First-principles data

Within HSE, the (100) surface of In2GaAlTe4 (space group C2) (7.0 Å film) is found to have a conduction band minimum below the vacuum level of 3.7 eV. Within HSE, a (110)-oriented surface of SnCo$_2$Zr$_2$ (space group No. 65) (7.4 Å thick layer) is found to have a theoretical energy band gap of 0.0 eV.